- Co3Y2 [No. 71]: r2SCAN meta-GGA enthalpy of formation -0.1 eV atom⁻¹
- In3RhNi2Y3 [No. 189]: r2SCAN meta-GGA (remark: metallic, and in good metals electrons carry most of the heat) Pugh ratio (K/G) 3.67, longitudinal elastic wave velocity (v_l) 4.18 km s⁻¹, sound velocity v_T (shear mode) 1.87 km s⁻¹, mean sound velocity v_m 2.11 km s⁻¹, T_D 229 K, amorphous limit of the lattice thermal conductivity 0.59 W/(m K)
- MnCl2 [No. 164]: r²SCAN+U+rVV10 absolute value of eQV_zz/h at the chlorine nucleus 4.59 MHz, highest-frequency Cl NQR line 2.29 MHz
- AlCo3 [No. 225]: r2SCAN meta-GGA ε″ (interband, 3 eV) 9.8, ε″ (interband, 5 eV) 6.4
- TaU3K2O12 [No. 12]: r²SCAN+U hull distance 73 meV/atom, crystallographic density D_x 5.77 g cm⁻³
- Al3PtMgCa2Ge2 [No. 38]: r2SCAN meta-GGA electron occupation of the 5d subshell per platinum atom 9.1, E_F-referenced center of mass of the occupied Pt 5d partial DOS -3.71 eV, electron occupation of the 3p subshell per aluminum atom 2.4, E_F-referenced center of mass of the occupied Al 3p partial DOS -3.31 eV, electron occupation of the 4s subshell per germanium atom 1.5, E_F-referenced center of mass of the occupied Ge 4s partial DOS -8.33 eV
- AmCs2Br6 [No. 164]: r²SCAN+rVV10 average electron effective mass 3.20 mₑ
- Sn2Al3PtY3 [No. 189]: r2SCAN meta-GGA average imaginary part of the interband relative permittivity (800–2500 nm) 14
- LaI2F [R3m]: r²SCAN+rVV10 m_e* (DOS) 1.6 mₑ, effective density of states in the conduction band at 300 K 5.2e+19 cm⁻³, energy difference between the first and second conduction bands 0.41 eV, effective mass of holes 1.4 mₑ, m_dh* 2.7 mₑ, effective valence band density of states (300 K) 1.1e+20 cm⁻³
- K2FeGeTe4 [I-42m]: r²SCAN+rVV10 V_zz at the Ge nucleus -0.57 ×10²¹ V/m², quadrupole asymmetry parameter for germanium 0.85, absolute value of eQV_zz/h at the germanium nucleus 2.68 MHz, highest-frequency Ge NQR line 0.420 MHz, V_zz at the Te nucleus 52.7 ×10²¹ V/m², quadrupole asymmetry parameter for tellurium 0.21
- Al6Fe6Hf [No. 71]: r2SCAN meta-GGA V_zz at the Hf nucleus -6.27 ×10²¹ V/m², quadrupole asymmetry parameter for hafnium 0.37, absolute value of eQV_zz/h at the hafnium nucleus 511 MHz, highest-frequency Hf NQR line 108 MHz
- CrCoF6 [No. 2]: r²SCAN+U average electron effective mass 11.00 mₑ
- AlCaBa2Ge2 [No. 72]: r2SCAN meta-GGA bulk resistivity times mean free path along the axis where the product is largest 66.2 ×10⁻¹⁶ Ω m², degree of transport spin polarisation 50 %
- C10H8BiCl3N2 [No. 2]: r²SCAN+rVV10 shifted to the HSE06 gap direct-transition absorption onset at α = 1 × 10⁴ cm⁻¹ 3.68 eV, calculated onset energy in excess of the band gap E_g 0.22 eV, direct-transition absorption onset at α = 10 × 10⁴ cm⁻¹ 4.33 eV, α at 589 nm (direct transitions only) 0.00 per μm, maximum theoretical PV efficiency for a 0.5-micrometer-thick absorber (direct absorption only) 0.6 %
- PtScP [No. 62]: r2SCAN meta-GGA V_zz at the Sc nucleus -1.39 ×10²¹ V/m², quadrupole asymmetry parameter for scandium 0.75, absolute value of eQV_zz/h at the scandium nucleus 7.41 MHz, highest-frequency Sc NQR line 1.49 MHz, V_zz at the P nucleus 4.72 ×10²¹ V/m², quadrupole asymmetry parameter for phosphorus 0.59
- CuLaPI [No. 166]: r²SCAN+rVV10 energy separation between the two highest valence bands 0.00 eV
- Ti5Zr [No. 65]: r2SCAN meta-GGA average QTAIM atomic volume of Zr 22.9 Å³, average QTAIM atomic volume of Ti 17.3 Å³
- NbTl2Cl6 [No. 139]: r²SCAN+rVV10 V_zz at the Tl nucleus -2.79 ×10²¹ V/m², quadrupole asymmetry parameter for thallium 0.00, V_zz at the Nb nucleus 10.2 ×10²¹ V/m², quadrupole asymmetry parameter for niobium 0.00, absolute value of eQV_zz/h at the niobium nucleus 79.2 MHz, highest-frequency Nb NQR line 13.2 MHz
- PtRuLa4 [No. 15]: r2SCAN meta-GGA average Bader charge of La 0.98 e, average Bader charge of Ru -1.91 e, average Bader charge of Pt -2.00 e
- Ga2Au2Ni [No. 11]: r2SCAN meta-GGA NN Ni–Ga separation 2.36 Å, NN Au–Ga separation 2.61 Å
- AlPt2Sc4 [No. 166]: r2SCAN meta-GGA λ_dip (reflectance) 510 nm, reflectance at the dip minimum 35 %
- IrCr2C [No. 194]: r2SCAN meta-GGA logarithmic volume derivative of the magnetic moment 2.33, bulk modulus B 247 GPa
- C18H19N [No. 5]: r²SCAN+rVV10 average electron effective mass 11.00 mₑ
- La4N2Te2Se [No. 12]: r²SCAN+rVV10 mean atomic volume 27 A^3/atom